r2SCAN+rVV10 gives a reconstructed, initially bare β-Ga2O3(010) surface with 5.1 HF/nm² adsorbed (1.37 nm² surface cell) (remark: a rebuilt layer, which a real surface needn't reach) a change in vacuum level on surface modification, aligned to the potential in the slab interior of -0.09 eV. r2SCAN on HSE06 geometries predicts that a Ni(Ga) center in gallium mononitride (GaN) (charge 0, spin 3/2, about C3v symmetry, nucleus: Ni with 4 N at 1.94 to 1.95 Å, part of the defect and with the most spin) (remark: transition-metal guests' couplings missed their lab check; much of the isotropic part may be the PAW potential's error; the orbital term is left out, and may be large) has an A_iso(⁶¹Ni) of 50.8 MHz. DFT-r2SCAN predicts that an extra La atom in organosilicate glass (SiCOH) with one methyl group to each Si (Fermi level at mid-gap) (remark: not checked against measurements; the glass is a bond-switching model; a higher charge may be more stable) has a stable charge state q of 1 e. DFT-r2SCAN gives a Fe(i) center in hafnium zirconate (HfZrO4) [No. 7] (ordered phase of the alloy, lowest-energy point on the hopping path) (remark: a rival form or path lies close; the supercell may bias an open shell's anisotropy; not checked against measurements) a lowest principal elastic dipole moment at charge 0 (positive sign: defect expands the lattice) of 12.4 eV, a second-largest principal component of the elastic dipole tensor for charge state 0 (positive if the defect expands the lattice) of 13.9 eV and a largest eigenvalue of the defect force-dipole tensor at charge 0 (positive when the defect expands the lattice) of 15.8 eV. r2SCAN with HSE06 band edges gives a K(C) center in 3C-carborundum (remark: an unsure finite-size correction) a ZPL position for hole capture by a center of charge +2 of 1.30 eV, a Franck–Condon shift for hole capture at charge +2 of 0.22 eV, an avg. phonon energy (h⁺ capture at q = +2) of 77 meV, a lower bound on the electron–phonon coupling strength (Huang–Rhys S) for hole capture at defect charge +2 of 2.8, a ΔEb (classical, nonradiative hole capture, q = +2) of 1.34 eV and a spectral width of the emission at T = 300 K (h⁺ capture, initial q = +2) of 0.32 eV. DFT-r2SCAN gives missing oxygen atom in an amorphous InGaZnO4 network quenched at 270 K/ps (independent structural model 7 with 168 atoms) (remark: a learned potential made the glass; not checked against measurements) a mean O-site energy relative to the most stable form identified, over all O sites, +2 charge state, local relaxations only of 1.86 eV and a spread (standard deviation) of the site energies over all O sites in charge state +2, each locally relaxed of 0.77 eV. harmonic transition-state theory on r2SCAN+rVV10//rev-vdW-DF2 gives CH2CCH* + O* -> CHCCH* + OH* on Ru (10-11) (remark: the same calculation in rev-vdW-DF2 missed its lab check on barriers) a common logarithm of the rate constant of the forward reaction in s⁻¹ per site, at 200 °C and unit coverages of -2.0, a common logarithm of the rate constant of the forward reaction in s⁻¹ per site, at 300 °C and unit coverages of 0.7, a common logarithm of the rate constant of the forward reaction in s⁻¹ per site, at 400 °C and unit coverages of 2.6 and a log10 of the reverse rate coefficient in s⁻¹ per surface site at 300 °C, for unit coverages of the reacting species of 1.0. scalar-relativistic r2SCAN gives an isolated Co⁰–Co⁰ atom pair (lowest state found, referenced to the free atoms) (remark: not checked against measurements) an interaction energy ΔE_int at 0.25 Å of 7821.5 eV, an interaction energy ΔE_int at 0.3 Å of 5049.6 eV, an interaction energy ΔE_int at 0.35 Å of 3439.6 eV, an interaction energy ΔE_int at 0.4 Å of 2421.0 eV, an interaction energy ΔE_int at 0.45 Å of 1658.0 eV and an interaction energy ΔE_int at 0.5 Å of 1152.2 eV. detailed balance with unit sticking on optB88-vdW//rev-vdW-DF2 gives SiI4 adsorbed on Si-terminated ZrSi2(021) (axes c < a < b) (remark: the same calculation in rev-vdW-DF2 missed its lab check on binding energies; some starts fell apart, so it may be short-lived) a log10 k_des (s⁻¹) at 200 °C of 0.2, a log10 k_des (s⁻¹) at 300 °C of 3.0 and a log10 k_des (s⁻¹) at 400 °C of 5.0. DFT-r2SCAN gives a Si dangling bond (backed by three O) with added NH2 near the interface of SiO2 on Si(001) (3.1 Å deep in a-SiO2, measured from interface 1) (remark: one site in one model; shallow levels aren't counted; a lower structure may be missing) a most stable charge state over the full Si bandgap of 0.00 e. r2SCAN+rVV10 gives Zn-doped antipolar orthorhombic Pbca HfO2 with 9.38% Zn on the cation sites and 4.69% charge-compensating O vacancies on the O sites (stress-free, Hf29Zn3O61 SQS supercell, one configuration) (remark: not checked against measurements) a minimum pseudocubic lattice parameter of 5.007 Å, an intermediate edge length of the pseudocubic cell of 5.067 Å and a largest pseudocubic lattice parameter of 5.168 Å. PBE0-D3(BJ) predicts that the gas-phase reaction ZnCl(OSiH3) → ZnCl + OSiH3 has an initial-state Zn-O bond length for the ligand that is lost of 1.743 Å, a total Wiberg-Mayer bond order to the leaving ligand of 0.42, a relaxed force constant of the cleaved bond, before cleavage of 381 N/m, a sum of Bader atomic charges over the leaving ligand in the reactant of -0.65 e and an electronic dissociation energy to frozen fragments of 422 kJ mol⁻¹.